First-principles data

Task: estimate the DFT-r2SCAN result for Mn₃Cu₄Ge₂ in P6̄2m, #189.
Answer: net magnetic moment μ 1.2 Bohr magnetons per atom

Q: What does r²SCAN+U give for Ca₂Fe(BO₃)₂ in P1̄, #2?
A: The enthalpy of formation is -2.8 eV/atom.

Task: estimate the r²SCAN+U+rVV10 result for RbCoScCl6 in C2.
Answer: calculated energy band gap 3.4 eV

Task: estimate the DFT-r2SCAN result for Li3AuSe2 in Ibam.
Answer: effective mass of electrons 0.46 m₀

Task: estimate the r²SCAN+U result for FrCoFeF6 in Imma.
Answer: net magnetic moment μ 0.2 Bohr magnetons per atom

Q: What does r²SCAN+rVV10 give for DyAgTe₂ in P4̄2₁m, #113?
A: The modulus of rigidity is 23.8 GPa, the Young's modulus is 61.3 GPa, the Poisson coefficient is 0.29, the crystal density is 7.52 g/cm^3, the modulus of hydrostatic compression is 48.2 GPa and the A^U is 0.77.
Measurements on it find a density of 7.5 g/cm³ (tetragonal, AgGdTe2 type, X-ray).

Q: What does DFT-HSE06 give for FrScO₂ in Pna2₁, #33?
A: The calculated direct band gap is 4.61 eV, the calculated band gap in the presence of spin-orbit coupling is 4.60 eV and the calculated lowest direct energy gap with spin–orbit effects is 4.60 eV.

Task: estimate the DFT-r2SCAN result for Pt₆CuIn in P4/mmm, #123.
Answer: lightness in the CIE L*a*b* color space 84, CIE 1976 a* coordinate 1, b* value 3 and CIELAB chroma 3

Task: estimate the DFT-r2SCAN result for SrPtZn in P4/nmm.
Answer: Re εr at 633 nm wavelength -4.2 and imaginary permittivity ε″ at 633 nm 23

Q: What does DFT-r2SCAN give for palladium monotelluride in Imm2, #44?
A: The lightness in the CIE L*a*b* color space is 85, the CIE 1976 a* coordinate is 0.00, the b* value is 11 and the CIELAB chroma is 11.

Task: estimate the r²SCAN+U result for NaCoH2BP2O9 in P21/c.
Answer: stiffness coefficient c44 31.4 GPa, stiffness coefficient c55 46.0 GPa, stiffness coefficient c66 25.7 GPa, stiffness coefficient c15 -2.7 GPa, stiffness coefficient c25 -6.7 GPa and stiffness coefficient c35 0.6 GPa

Q: What does r²SCAN+rVV10 shifted to the HSE06 gap give for Rb₆AuBr₃Cl₂ in C2/m, #12?
A: The direct-transition absorption onset at α = 1 × 10⁴ cm⁻¹ is 4.10 eV, the calculated absorption onset relative to the band gap is 0.04 eV, the direct-transition absorption onset at α = 10 × 10⁴ cm⁻¹ is 4.10 eV, the linear absorption coefficient (direct transitions, 589 nm) is 0.00 per μm and the η_max of an ideal 0.5 μm thick solar cell (direct transitions only) is 0.0 %.